CdSn2O2Br2, nitrogen substituting for oxygen in a sheet, 10% N doping by HSE12s -> ionization potential (IP) 6.30 eV
tetragonal spinel ZnV2O4, cobalt substituting for zinc, 1 out of 4 by HSE06 (remark: not the ground state; doubtful: the cells may be in different spin or electronic states, so their differences needn't come from the stated change) -> density of states N(E) averaged over approximately E_F ± 0.4 eV 0.000 states/eV per atom
MoCr4Pt (space group F-43m) by HSE06 -> density of states N(E) averaged over approximately E_F ± 0.4 eV 0.740 states/eV per atom
ordered Sn0.2Ge0.6Si0.2 (space group P1) by AM05 -> density of states N(E) averaged over approximately E_F ± 0.4 eV 0.074 states/eV per atom
ordered Hf0.25Ti0.75TaCr (space group P2/m) by SevenNet-0 (machine-learned potential) -> G_VRH 40.08 GPa, Hill-averaged Young's modulus 112.2 GPa, max. Γ phonon freq. (computed cell) 270.8 cm⁻¹, mixing enthalpy with respect to Imma TiTaCr and Imma HfTaCr -2.168 meV per atom, polycrystalline Poisson's ratio ν (Hill average) 0.399, polycrystalline longitudinal elastic wave velocity v_l 4.681 km s⁻¹
Ti3C2Si MAX phase, aluminum substituting for titanium (6-fold site), 1 out of 24 by HSE06 -> energy of substitution 3.09 eV
W2Pt3Pd (space group Pmm2) by PBEsol -> formation energy per atom -0.32 eV atom⁻¹
ordered Sn0.6Ge0.4 (space group Imm2) by r²SCAN -> crystal density 5.557 g/cm³, avg. NN distance r_NN 2.627 angstrom, a-axis lattice constant 4.392 angstrom, unit-cell edge length b 22.05 angstrom, cell length c 6.188 angstrom, mean bond length at the Ge site for 4-fold coordination 2.600 angstrom